- defect chalcopyrite CdIn2Se4: GGA-PBE cell volume per atom 30.4 Å³ per atom
- LiSbSe2 in P21/m: HSE calculated largest energy gap near the Fermi level 0.326 eV, calculated HOMO-LUMO gap 0.326 eV
- TiTaC2 (titanium tantalum carbide) in No. 10: GGA-PBEsol cell volume per atom 10.4 Å³ per atom
- Li4NH (110) in No. 88, 5.1 Å thick film: PET-MAD-S 1.6 (machine-learned potential) E_surf 0.90 J/m^2